According to rev-vdW-DF2 with HSE06 band edges, W at the Mg position in ordered Mg0.5Zn0.5O (Pmc21) (chemically ordered alloy, elemental reservoirs (Δμi = 0 for all species)) (remark: an unsure finite-size correction; not checked against measurements) has a defect formation energy at mid-gap of 3.44 eV and a preferred defect charge q with the electron chemical potential at mid-gap of 3 e.